α-AuTi3, (111) surface plane, 9.3 Å film by r²SCAN → surface energy 1.97 J/m²
B19 WIr in Pmma, (001) surface plane, 19.4 Å film by GGA-PBE → surface energy 2.48 J/m²
HfNbNO3 in P21, (100) surface plane, 14.9 Å film by r²SCAN → surface energy 1.49 J/m²
1T''-NbTe2, (010) surface plane, 5.4 Å film by rev-vdW-DF2 (remark: doubtful: it includes the strain energy of another functional's geometry) → surface energy 0.62 J/m²
NiCuAl in Imm2, (010) surface, 5.0 Å film by PET-OMat-S (machine-learned potential) → surface energy 1.92 J/m²
VTiCN in R3m, (11-20) surface plane, 7.3 Å film by PET-OMat-S (machine-learned potential) → surface energy 2.56 J/m²
CrB-type BaPb in Cmcm, (001) surface plane, 14.4 Å film by PET-OMat-S (machine-learned potential) → surface energy 0.39 J/m²
HgZnSe2 in P3m1, (11-20) surface plane, 8.3 Å film by PW91 (remark: doubtful: it includes the strain energy of another functional's geometry) → surface energy 0.12 J/m²
CdZnO2 in Pmc21, (010) surface plane, 6.1 Å film by GGA-PBE → surface energy 0.68 J/m²
FeB-type TiSi in Pnma, (001) surface, 7.4 Å film by rev-vdW-DF2 (remark: doubtful: it includes the strain energy of another functional's geometry) → surface energy 2.69 J/m²
CaCdS2O8 in Amm2, (010) surface plane, 10.4 Å film by GGA-PBEsol → surface energy 0.24 J/m²
TiGa3 in Pm-3m, (111) surface plane, 9.1 Å film by WC (remark: doubtful: it includes the strain energy of another functional's geometry) → surface energy 0.61 J/m²